Calculated properties

Calculations on Sn substituting for Ge (site 2 of 2) in Co2Ge3O8 (space group C2/m) (1 in 6) with HISS yield a calculated maximum gap around the Fermi energy of 4.886 eV, a calculated energy gap between occupied and unoccupied states of 4.886 eV, a total magnetic moment per cell of 12 Bohr magnetons and a max. atomic spin moment m$_{s}$ of 2.679 Bohr magnetons.